## V_C near the interface of SiO2 on the polar faces of 4H-SiC, model 3, in 4H-SiC at a depth of 1.2 Å from its Si-face (0001) interface with SiO2 (no. 1), 4 Si in the site's first shell
TASK results
remark: one site in one model; the defect moves or rebonds away from this site; the same calculation in HSE06 missed its lab check
trap energy E_T − E_V for the +2/0 transition, with E_V of 4H-SiC: 1.00 eV